Q: What does PBEsol give for rhombohedral BaPd₂Ga (R3̄m)?
A: The Debye characteristic temperature from elastic data is 201.6 K.

Task: estimate the r2SCAN result for rhombohedral Ba₃Be₃As₂PH₃ (R3).
Answer: Debye characteristic temperature from elastic data 379.8 K

Q: What does PBEsol give for monoclinic Ta₃Nb₂VC₆ (C2/m)?
A: The Debye characteristic temperature from elastic data is 668.0 K.

Task: estimate the HSE06 result for orthorhombic V₂Au (Fmmm).
Answer: Debye characteristic temperature from elastic data 325.8 K

Q: What does PBEsol give for rhombohedral Hf₂CSb (R3̄m)?
A: The Debye characteristic temperature from elastic data is 260.4 K.

Q: What does LDA give for tetragonal Cs₂MgBr₄ (I4/mmm)?
A: The Debye characteristic temperature from elastic data is 144.2 K.

Q: What does Stillinger-Weber (force field) give for monoclinic Cd₃Zn₃S₂Te₄ (Pm)?
A: The Debye characteristic temperature from elastic data is 231.1 K.

Q: What does PBEsol give for tetragonal Mg₂CdZnO₄ (I4̄2m)?
A: The Debye characteristic temperature from elastic data is 392.0 K.

Q: What does r2SCAN give for orthorhombic ZnSiSbAs (I2₁2₁2₁)?
A: The Debye characteristic temperature from elastic data is 324.8 K.

Q: What does LDA give for MgZnPt6 (Fm-3m)?
A: The Debye characteristic temperature from elastic data is 310.8 K.

Task: estimate the PET-OMat-S (machine-learned potential) result for SrCaCdP2 (Cmc21).
Answer: Debye characteristic temperature from elastic data 310.2 K

Task: estimate the PBEsol result for monoclinic ordered Hf₀.₅Ti₀.₅S₂ (P2₁).
Answer: Debye characteristic temperature from elastic data 349.1 K

Task: estimate the PBEsol result for monoclinic Mg₂NbN₃ (C2/c).
Answer: Debye characteristic temperature from elastic data 597.2 K

Task: estimate the PBEsol result for VNi4Ga (P-1) (remark: doubtful: it relaxed to a cell whose proportions differ from the given one's by over 8%).
Answer: Debye characteristic temperature from elastic data 450.5 K

Task: estimate the r2SCAN result for monoclinic Cd₂Si₂PAs₃ (C2).
Answer: Debye characteristic temperature from elastic data 321.6 K

Q: What does PBEsol give for NiAs-type nickel polonide?
A: The Debye characteristic temperature from elastic data is 225.2 K.